Calculated properties

[r2SCAN+rVV10] CaF₈Sb₂ (#12) (remark: without LO-TO splitting): highest zone-center phonon = 546 cm-1
[r2SCAN+U] Co₃MgMnO₈ (#5) (remark: without LO-TO splitting): highest zone-center phonon = 655 cm-1
[r2SCAN+U] O₁₀SrV₄ (#2) (remark: without LO-TO splitting): highest zone-center phonon = 1030 cm-1
[r2SCAN meta-GGA] AuCuO₄Y₂ (#187) (remark: without LO-TO splitting): highest zone-center phonon = 715 cm-1
[r2SCAN meta-GGA] Ag₂P₂Th (#164) (remark: without LO-TO splitting): highest zone-center phonon = 290 cm-1
[PBEsol+U] BaCu₂O₃ (#65) (remark: without LO-TO splitting): highest zone-center phonon = 577 cm-1
[r2SCAN+U] AlO₃V (#11) (remark: without LO-TO splitting): highest zone-center phonon = 865 cm-1
[r2SCAN meta-GGA] Suzuki phase CdCl₈Na₆ (remark: without LO-TO splitting): highest zone-center phonon = 222 cm-1
[r2SCAN+U] CaVSi2O6 (C2/c) (remark: without LO-TO splitting): highest zone-center phonon = 1054 cm-1
[r2SCAN meta-GGA] CaCu₂Sn₂ (#12) (remark: without LO-TO splitting): highest zone-center phonon = 217 cm-1
[r2SCAN+U] Cr₃FeO₈Zn₂ (#166) (remark: without LO-TO splitting): highest zone-center phonon = 681 cm-1
[r2SCAN meta-GGA] AgF₆GaSr (#163) (remark: has imaginary modes; without LO-TO splitting): highest zone-center phonon = 527 cm-1
[r2SCAN+U] Sr3FeGe2O9 (P-3m1) (remark: has imaginary modes; without LO-TO splitting): highest zone-center phonon = 776 cm-1
[r2SCAN meta-GGA] monoclinic NiP₂ (#15) (remark: without LO-TO splitting): highest zone-center phonon = 470 cm-1
[r2SCAN meta-GGA] Mn2GaAl (Pmmm) (remark: without LO-TO splitting): highest zone-center phonon = 306 cm-1
[r2SCAN+rVV10] As₂S₄Sn₃Te₂ (#166) (remark: has imaginary modes; without LO-TO splitting): highest zone-center phonon = 237 cm-1